Computed values

When gaseous IrBr4 (name: iridium tetrabromide) is calculated with r²SCAN-D4//ωB97X-D3(BJ) (remark: not checked against measurements; a ground state's spin is unsure), the ionization energy without geometry relaxation is 8.65 eV, the AIE is 8.45 eV, the vertical electron affinity is 3.05 eV and the electron affinity E(optimized neutral) − E(optimized anion) is 4.09 eV. When hexagonal BaCuBi [P6₃/mmc] (r2SCAN lattice parameters and atomic positions) is calculated with r²SCAN + Boltzmann transport with a constant mean free path (remark: this method missed its lab check; without dispersion, so weakly bound layers or chains may lie too far apart; its Fermi surface is small, so slight doping could change this greatly; it has a gap, or nearly one, in some functional, so may be no metal; the bands' parts of the mean Hall coefficient nearly cancel, so unequal scattering could change even its sign; so anisotropic that a polycrystal's value can lie far from the mean), the n_H(295 K) from the magnitude of the mean Hall coefficient is 0.0135 ×10²² cm⁻³ and the Hall mobility per nanometre of carrier mean free path (T = 295 K) is 4.41 cm²/Vs.